Simulation summary

1. WSiC2 (space group P3m1, no. 156): GGA-PBEsol atomic volume 11.5 Å3/atom
2. Ni2CoPtSi4 (space group Pm, no. 6): GGA-PBE mass per unit volume 7.779 g/cm3, mean NN distance 2.313 Å, unit-cell parameter a 5.243 Å, length of lattice vector b 3.378 Å, length of lattice vector c 5.832 Å, cell angle beta (conventional cell) 90.13 degrees
3. S (sulphur) (space group P3121, no. 152): GGA-PBE mass per unit volume 1.564 g/cm3, mean NN distance 2.071 Å, length of lattice vector c 4.407 Å, average nearest-neighbor distance at the 2-coordinate S site 2.071 Å [lab value: S (Fddd): density = 2.06 g/cm³ (293 K)]
4. half-Heusler BiPtDy, biaxial ε_∥ = +2.4%, (001) plane: MACE-MPA-0 (machine-learned potential) atomic volume 26.0 Å3/atom
5. La2BeSb2Se (space group P-6m2, no. 187): GGA-PBE atomic volume 36.5 Å3/atom
6. anatase titania (space group I41/amd, no. 141), biaxial ε_∥ = +0.8%, (100) plane: r²SCAN length of lattice vector c 9.667 Å, mass per unit volume 3.822 g/cm3, mean NN distance 1.937 Å, minimum distance from O to its nearest neighbors 1.930 Å, longest O–X distance (X = first-shell neighbor) 2.011 Å, ε_⊥ (normal to the (100) plane) -0.644 % [lab value: unstrained TiO2 (anatase, I41/amd): a = 3.785, c = 9.514 Å, density = 3.89 g/cm³]
7. As2S3, sheet, +2% uniaxial strain in its plane, at right angles to a shortest lattice vector: GGA-PBEsol energy relative to the unstrained structure 1.999 meV atom⁻¹, in-plane uniaxial stress (+ tensile, − compressive) 0.726 N/m
8. Al4CuNiIr2 (space group Cmmm, no. 65), uniaxial strain ∥ [010]: -1.2%: PET-OMat-S (machine-learned potential) energy relative to the unstrained structure 0.520 meV atom⁻¹, longitudinal stress in uniaxial tension (+) or compression (−) -1.047 GPa